DFT results

B2GP-PLYP-D3(BJ)//ωB97X-D3(BJ) run on gaseous VBr3, name: vanadium tribromide (remark: not checked against measurements) finished: first VDE of the corresponding monoanion = 3.56 eV